First-principles data

We ran MACE-MPA-0+D3(BJ) (machine-learned potential) on strontium stannate (SrSnO3) [Imma] (+0.75% biaxial strain in the (001) plane) and found that its E_strain is 1.211 meV/atom and its mean in-plane stress (negative in compression) is 1.888 GPa.

When Ga4Al2N3P3 [P3m1] (at 9 GPa) is calculated with LDA, the volume is 14.1 Å³ per atom.